DFT results

Task: estimate the optB88-vdW result for the Se_Te defect in La4SbAs2Te (#10) (1 in 4) (remark: doubtful: it includes the strain energy of another functional's geometry).
Answer: substitution energy -0.70 eV

Task: estimate the BEEF-vdW result for the N_S defect (next to 4 Cd) in ordered Cd0.8Zn0.2S (#82) (6.67% N) (remark: doubtful: the moment doesn't fit the electron count, so bands are partly filled on this k-mesh).
Answer: net spin magnetisation per cell 0.777 μB and largest single-site spin moment (m_max) 0.208 μB

Q: What does r2SCAN give for the (001) BeTlBr3 surface (#12) (21.7 Å film)?
A: The electron affinity (EA) is 2.85 eV.

Task: estimate the EAM (force field) result for the (11-20) AgAl7 surface (#166) (4.3 Å film).
Answer: surface energy γ 1.12 J m-2

Q: What does PBEsol give for a neutral Cr vacancy in Cr2RhN (P-6m2) (36-atom cell)?
A: The near-Fermi-level density of states (DOS, window half-width ≈ 0.4 eV) is 0.931 states/eV per atom.

Task: estimate the r2SCAN result for the neutral Al_Fe defect in CaFe2Al3 (#63) (24-atom cell, from the pure elements).
Answer: formation energy -0.22 eV

Task: estimate the PBEsol result for the neutral V_B defect in Ga3BAs4 (#156) (32-atom cell, from the pure elements).
Answer: formation energy 0.29 eV

Task: estimate the r2SCAN result for Hf3ZrN4O2 (#38).
Answer: calculated energy band gap 2.25 eV